First-principles data

1. FeO6Pd2 (space group P-31m), 2D form, 1-layer slab: r2SCAN max. atomic spin moment ms 3.434 μB